Calculated properties

r2SCAN+rVV10 run on TlDySe2 [R-3m] finished: average Bader charge of Tl = 0.58 e, average Bader charge of Dy = 1.87 e, average Bader charge of Se = -1.22 e
r2SCAN meta-GGA run on Cu5Ni4Pd4 [I4/m] finished: average Bader charge of Ni = 0.13 e, average Bader charge of Pd = -0.33 e, average Bader charge of Cu = 0.16 e
r2SCAN+rVV10 run on rubidium tetrathiophosphate (Rb3PS4) [Pnma] finished: average Bader charge of Rb = 0.82 e, average Bader charge of P = 1.59 e, average Bader charge of S = -1.01 e
r2SCAN+U run on F6Na2NiZn [P2_1/c] finished: average Bader charge of Na = 0.91 e, average Bader charge of Zn = 1.51 e, average Bader charge of Ni = 1.49 e, average Bader charge of F = -0.80 e
r2SCAN+rVV10 run on Zn(H2SO4)2(HSO4)2 [P21/c] finished: average Bader charge of Zn = 1.54 e, average Bader charge of H = 0.68 e, average Bader charge of S = 4.08 e, average Bader charge of O = -1.37 e
r2SCAN meta-GGA run on INaNiO6 [P312] finished: average Bader charge of Na = 0.91 e, average Bader charge of Ni = 1.57 e, average Bader charge of I = 3.59 e, average Bader charge of O = -1.01 e
r2SCAN meta-GGA run on Cu3Nb2O8 [P-1] finished: average Bader charge of Cu = 1.25 e, average Bader charge of Nb = 2.82 e, average Bader charge of O = -1.17 e
r2SCAN meta-GGA run on InRhSc4Zn2 [R-3m] finished: average Bader charge of Sc = 1.47 e, average Bader charge of Rh = -2.32 e, average Bader charge of Zn = -1.08 e, average Bader charge of In = -1.40 e
r2SCAN+rVV10 run on GeSeTh2 [R-3m] finished: average Bader charge of Th = 1.74 e, average Bader charge of Ge = -1.97 e, average Bader charge of Se = -1.51 e
r2SCAN meta-GGA run on Ag3Pt5 [Amm2] finished: average Bader charge of Pt = -0.14 e, average Bader charge of Ag = 0.24 e
r2SCAN meta-GGA run on Li4O6PbPd [C2] finished: average Bader charge of Li = 0.91 e, average Bader charge of Pb = 2.05 e, average Bader charge of Pd = 1.43 e, average Bader charge of O = -1.19 e
r2SCAN+U run on F6FeZr [P-1] finished: average Bader charge of Fe = 1.65 e, average Bader charge of Zr = 2.90 e, average Bader charge of F = -0.76 e
r2SCAN meta-GGA run on ScPdZn4 [F-43m] finished: average Bader charge of Sc = 1.56 e, average Bader charge of Pd = -0.72 e, average Bader charge of Zn = -0.21 e
r2SCAN+rVV10 run on IrPdSb6 [C2/m] finished: average Bader charge of Ir = -0.87 e, average Bader charge of Pd = -0.52 e, average Bader charge of Sb = 0.23 e
r2SCAN meta-GGA run on Ca2PtTe4O10Cl2 [P-1] finished: average Bader charge of Ca = 1.67 e, average Bader charge of Pt = 0.88 e, average Bader charge of Te = 2.33 e, average Bader charge of Cl = -0.69 e, average Bader charge of O = -1.21 e
r2SCAN meta-GGA run on RuSc10Zn3 [P6_3/mmc] finished: average Bader charge of Ru = -3.36 e, average Bader charge of Zn = -2.01 e
r2SCAN meta-GGA run on IrNi2W [I-4m2] finished: average Bader charge of W = 1.06 e, average Bader charge of Ni = -0.08 e, average Bader charge of Ir = -0.90 e
r2SCAN meta-GGA run on PdRh2Si2 [P4/mbm] finished: average Bader charge of Rh = -0.77 e, average Bader charge of Pd = -0.19 e, average Bader charge of Si = 0.87 e
r2SCAN meta-GGA run on YZrIn6 [P4/mmm] finished: average Bader charge of Y = 1.46 e, average Bader charge of Zr = 1.15 e, average Bader charge of In = -0.43 e
r2SCAN meta-GGA run on In2Pd3Pt [Cmmm] finished: average Bader charge of Pd = -0.32 e, average Bader charge of Pt = -0.63 e, average Bader charge of In = 0.80 e
r2SCAN meta-GGA run on BiF5Mg [C2/c] finished: average Bader charge of Bi = 2.30 e, average Bader charge of Mg = 1.80 e, average Bader charge of F = -0.82 e
r2SCAN meta-GGA run on Ga2GeO5 [Pnnm] finished: average Bader charge of Ga = 2.03 e, average Bader charge of Ge = 2.50 e, average Bader charge of O = -1.31 e
r2SCAN meta-GGA run on N2OTaY [P-1] finished: average Bader charge of Y = 2.14 e, average Bader charge of Ta = 2.71 e, average Bader charge of O = -1.41 e, average Bader charge of N = -1.72 e
r2SCAN meta-GGA run on CoMn5Ti6 [Immm] finished: average Bader charge of Ti = 1.15 e, average Bader charge of Mn = -1.09 e, average Bader charge of Co = -1.46 e
r2SCAN meta-GGA run on MnNb3S6 [P6_322] finished: average Bader charge of Mn = 1.28 e, average Bader charge of Nb = 1.59 e, average Bader charge of S = -1.01 e
r2SCAN+rVV10 run on ClH2Y [R-3m] finished: average Bader charge of Y = 2.02 e, average Bader charge of H = -0.65 e, average Bader charge of Cl = -0.72 e
r2SCAN meta-GGA run on Ni2Pt9Zn [P4/mmm] finished: average Bader charge of Ni = 0.55 e, average Bader charge of Pt = -0.21 e, average Bader charge of Zn = 0.81 e
r2SCAN meta-GGA run on GdAlCO [R-3m] finished: average Bader charge of Gd = 1.92 e, average Bader charge of Al = 2.33 e, average Bader charge of C = -2.70 e, average Bader charge of O = -1.55 e
r2SCAN meta-GGA run on Co4HfP2 [P4_2/mnm] finished: average Bader charge of Hf = 1.82 e, average Bader charge of Co = 0.02 e, average Bader charge of P = -0.95 e
r2SCAN meta-GGA run on Co3Ga4Mg2 [Fmmm] finished: average Bader charge of Mg = 1.60 e, average Bader charge of Co = -0.59 e, average Bader charge of Ga = -0.36 e
r2SCAN meta-GGA run on NbPt5Ti6 [P2/m] finished: average Bader charge of Ti = 1.40 e, average Bader charge of Nb = -0.06 e, average Bader charge of Pt = -1.67 e
r2SCAN+rVV10 run on GaNi2Te3 [P-3m1] finished: average Bader charge of Ni = -0.07 e, average Bader charge of Ga = 0.38 e, average Bader charge of Te = -0.08 e